{"formula": "Zr2Al3C4", "sg": "P63/mmc", "xc": "DFT-r2SCAN", "cell volume per atom [Å³ per atom]": 12.0}
{"formula": "gamma-BeCu", "case": "(100) face", "xc": "DFT-r2SCAN", "γ_surf [J/m2]": 2.08}
{"formula": "rhombohedral WTi3C4", "sg": "R-3m", "xc": "r²SCAN+rVV10", "magnetic moment per atom [Bohr magnetons per atom]": 0.00}
{"formula": "orthorhombic AlCuNa2P2", "sg": "Ibam", "xc": "r²SCAN+rVV10", "incompressibility [GPa]": 55}
{"formula": "monoclinic Al15GaCu16Se16S16", "sg": "C2", "xc": "r²SCANh", "E_f [eV atom⁻¹]": -0.90}
{"formula": "monoclinic SnCdCu2Te3S", "sg": "Cm", "xc": "HSE06+D3", "E_f [eV atom⁻¹]": -0.30}
{"formula": "Ba2PbO3", "sg": "P-1", "xc": "DFT-r2SCAN", "magnetic moment per atom [Bohr magnetons per atom]": 0.00}
{"formula": "tetragonal Ir2SrGe2", "sg": "I4/mmm", "xc": "r²SCAN+rVV10", "incompressibility [GPa]": 113}